We ran r²SCAN on tetragonal PdZrAs₂ (P4/nmm) and found that its volume per atom is 18 A^3/atom.
We ran r²SCAN on CsKAgSb (Ama2) (remark: doubtful) and found that its harmonic average of the effective mass of holes over crystal directions is 1.885 m_0.
When the (100) orthorhombic SrCrMn₂F₈ surface (Cmmm) (10.5 Å film) is calculated with HSE (remark: not the ground state), the total magnetic moment per atom is 1.2 Bohr magnetons per atom.
When Sc2Se (I4/mmm) is calculated with vdW-DF-cx, the calculated band gap Eg is 0.0 eV.
We ran GGA-PBEsol on cubic Mn₇Fe (Fm3̄m) and found that its mean density of states in a window of roughly ±0.4 eV centred on EF is 1.404 states/eV per atom, its spin polarization near the Fermi level is -4.98 % and its maximum site-projected spin moment is 1.145 μ_B.
When Lu on the Hf site (Lu_Hf) in trigonal HfVS₄ (P3̄m1) (1 in 6) is calculated with r²SCAN, the mean density of states in a window of roughly ±0.4 eV centred on EF is 0.455 states/eV per atom, the spin polarization near the Fermi level is 72.11 %, the total spin magnetic moment of the cell is 6.141 μ_B and the maximum site-projected spin moment is 1.271 μ_B.
When the (0001) hexagonal NbIr₃ surface (P6₃/mmc) (8.9 Å film) is calculated with GGA-PBEsol, the mean density of states in a window of roughly ±0.2 eV centred on EF is 0.778 states/eV per atom.
We ran HSE on the neutral Si vacancy (V_Si) (site 1 of 4) in trigonal SiSn (P3m1) (32-atom cell) and found that its calculated ε(lowest unoccupied) − ε(highest occupied) is 0.000 eV.
When Mg2Pb3Se3Te2 (Imm2) is calculated with GGA-PBEsol, the calculated band gap Eg is 0.8 eV.
When rhombohedral Ge₄SSeTe₂ (R3m) is calculated with GGA-PBEsol, the a is 4.010 Å and the c-axis length is 40.13 Å.
When the (110) tetragonal NbPd₃Zn₂ surface (P4/mmm) (4.0 Å film) is calculated with r²SCAN, the surface energy σ is 1.8 J/m².
We ran HSE on the (101̄0) hexagonal Mg₅Bi surface (P6̄2m) (14.4 Å film) (remark: doubtful: it includes the strain energy of another functional's geometry) and found that its surface energy σ is 0.7 J/m².
When Ni6AgBi (P4/mmm) is calculated with r²SCAN, the C13 is 134.5 GPa, the C33 is 214.7 GPa, the C44 is 84.01 GPa, the maximum site-projected spin moment is 0.444 μ_B, the Hill-averaged Poisson ratio is 0.334 and the aggregate compressional wave velocity VP is 4.730 km s⁻¹.
We ran HSE03 on tetragonal In₃Te (P4/mmm) and found that its avg. Fermi velocity vF is 9.814 10⁵ m/s.
When Pb substituting for Si (site 3 of 3) in Sr2Pd3ZnSi4 (C222) (1 in 12) is calculated with r²SCAN, the mean density of states in a window of roughly ±0.4 eV centred on EF is 0.376 states/eV per atom.
We ran HSE on MoNbAs3 (C2/m) (remark: doubtful: it includes the strain energy of another functional's geometry) and found that its ΔEf is -0.4 eV atom⁻¹.
We ran GGA-PBEsol on the (110) tetragonal Ta₃W₂Ru surface (P4/mmm) (4.5 Å film) and found that its electron work function is 4.6 eV.
We ran HSE on the (100) surface of BaCoO3 (Cmcm) (5.7 Å film) (remark: doubtful: it includes the strain energy of another functional's geometry) and found that its surface energy σ is 0.6 J/m².
We ran LDA on tetragonal Ta₂AuAl (I4/mmm) and found that its mean density of states in a window of roughly ±0.2 eV centred on EF is 0.588 states/eV per atom and its avg. Fermi velocity vF is 4.571 10⁵ m/s.
When orthorhombic Hf₂Pd₂Au (Cmcm) is calculated with GGA-PBEsol, the elastic-constant Debye temperature TD is 257.5 K.
We ran r2SCAN+rVV10 on the (010) orthorhombic ZnTiO₃ surface (Cmc2₁) (13.7 Å film) and found that its ionisation energy is 6.5 eV.
We ran r²SCAN on the (110) cubic ScHfIrCu surface (F4̄3m) (9.1 Å film) and found that its electron work function is 3.8 eV.
We ran LDA on orthorhombic MgVO₃ (Cmcm) and found that its maximum site-projected spin moment is 0.958 μ_B.
We ran GGA-PBEsol on Au on the Nb site (Au_Nb) (5-fold site) in γ-Nb₄N₃ (I4/mmm) (1 in 20) and found that its mean density of states in a window of roughly ±0.4 eV centred on EF is 0.420 states/eV per atom.